Task: estimate the r2SCAN+rVV10 result for Mg$_2$P$_2$Se$_6$ [No. 12].
Answer: energy barrier for interlayer sliding 1.32 meV Å⁻² and sliding energy barrier (higher value if there are two interlayer gaps) 1.32 meV Å⁻²